* Hf2NiZnN in P4/nmm: r²SCAN+rVV10 electronic density of states near the Fermi level (within about 0.2 eV) 0.400 states/eV per atom
* BiTeSe₄ in No. 2, two-dimensional (2D) nanosheet, 2-layer stack: rVV10 mean NN distance 2.863 Å
* durangite (AlNaAsO₄F), neutral helium at an interstitial site (Heᵢ), 32-atom simulation cell: r2SCAN meta-GGA largest displacement of a host atom 0.426 Å
* ordered Si₀.₇₅Ge₀.₂₅C in No. 38: PET-OMat-S (machine-learned potential) cell volume per atom 11.4 Å^3/atom